Simulation summary

DFT (r2SCAN) predicts that a single O vacancy near where Al2O3 meets the In-terminated (001) face of InP (3.3 Å into the amorphous Al2O3 from interface 2, the lower cation-terminated (001) face of InP against Al2O3, at a site bonded to 3 Al) (remark: one site in one model; one charge is only metastable; a nearby site is lower; a lower state of another sort isn't counted; includes a wider rearrangement of the stack; a lower structure may be missing; the same calculation in HSE06 missed its lab check) has a transition level above valence band of InP (+2/+1) of 1.64 eV and a transition level above valence band of InP (+2/0) of 1.19 eV.